Calculated properties

formula  space group  method  result
Na₂(OH)I  P2₁/m  r2SCAN meta-GGA  magnitude of CQ(H) 0.308 MHz; highest-frequency H NQR line 0.232 MHz; main component Vzz of the EFG tensor at I -13.3 ×10²¹ V/m²; EFG asymmetry parameter η at the I site 0.12; magnitude of CQ(I) 222 MHz; highest-frequency I NQR line 66.3 MHz
VZnAl2  P4/mmm  r2SCAN meta-GGA  magnitude of CQ(Zn) 9.46 MHz; highest-frequency Zn NQR line 2.82 MHz; main component Vzz of the EFG tensor at Al 1.98 ×10²¹ V/m²; EFG asymmetry parameter η at the Al site 0.23; magnitude of CQ(Al) 7.03 MHz; highest-frequency Al NQR line 2.09 MHz
Ti2Pt9Ge  P4/mmm  r2SCAN meta-GGA  magnitude of CQ(Ge) 7.53 MHz; highest-frequency Ge NQR line 1.26 MHz
Bi2MnCl8  C2/m  r2SCAN+U+rVV10  magnitude of CQ(Mn) 16.2 MHz; highest-frequency Mn NQR line 4.81 MHz
intermetallic BaCaAg₁₇  R3m  r2SCAN meta-GGA  magnitude of CQ(Ca) 0.596 MHz; highest-frequency Ca NQR line 0.128 MHz
ScHfTa₂C₄ (scandium hafnium tantalum carbide)  P2/m  r2SCAN meta-GGA  magnitude of CQ(Hf) 217 MHz; highest-frequency Hf NQR line 46.4 MHz
Sr₂Au₄Ge₃As  P4̄m2  r2SCAN meta-GGA  magnitude of CQ(As) 59.3 MHz; highest-frequency As NQR line 29.6 MHz
Cs₂NaVSe₄ (cesium sodium vanadium selenide)  P2₁/m  r2SCAN+rVV10  magnitude of CQ(V) 0.853 MHz; highest-frequency V NQR line 0.170 MHz